Simulation summary

Crystal; Symmetry; Case; Functional; Result
intermetallic NbZn3; -; slab cut parallel to the (111) plane, thickness: approx. 9 Å; AM05; density of states within about 0.2 eV of the Fermi energy 0.687 states/eV per atom
GeC3; P-4m2, tetragonal; -; HSE03; theoretical band gap 2.15 eV
inverse Heusler Mn2CoAl; -; (110) face, film thickness 4.0 Å; SCAN; work function 4.33 eV
GaPN2O; Cm, monoclinic; (010) face, film thickness 8.8 Å; GGA-PBEsol; ionization potential (IP) 7.18 eV
lithium aluminum gallium oxide (Li3Al2GaO6); P31m, trigonal; (10-10) face, film thickness 9.3 Å; PW91; theoretical Eg (direct) 1.963 eV
intermetallic Fe2CoNi; Cmcm, orthorhombic; (001) face, film thickness 4.1 Å; GGA-PBE; net magnetic moment μ 2.06 μ_B/atom
ZrB12 (zirconium dodecaboride); Fm-3m, cubic; (001) face, film thickness 7.4 Å; GGA-PBEsol; "average nearest-neighbor distance ⟨dNN⟩ 1.741 angstrom; vertical distance between the film's topmost and bottommost nuclei 6.079 angstrom; shortest interatomic distance 1.645 angstrom"
Ti2MoSi6; C222; neutral Mo vacancy, 36-atom cell; r2SCAN meta-GGA; "average outward displacement of the defect's nearest neighbors -0.042 angstrom; maximum change in position of a host atom 0.120 angstrom"
C40 NbSi2; P6222; -; GGA-PBE; density of states within about 0.2 eV of the Fermi energy 0.391 states/eV per atom
Au2O3; Fdd2; (010) surface, 9.6 Å film; PBE+D4; electron affinity χ 6.26 eV
ordered W0.75Mo0.25SeTe0.25S0.75; Pm, monoclinic; -; GGA-PBEsol; theoretical band gap 0.64 eV
Cu3Ru; Pm-3m; -; GGA-PBEsol; "density of states within about 0.4 eV of the Fermi energy 1.000 states/eV per atom; G_Hill 54.45 GPa; Hill-averaged Young's modulus 149.8 GPa; maximum zone-centre vibrational frequency of the computational cell 251.3 1/cm; enthalpy of mixing ΔH_mix with respect to pure Fm-3m copper and Fm-3m ruthenium 275.0 meV atom⁻¹; Poisson's ratio from the Hill-averaged bulk and shear moduli 0.376"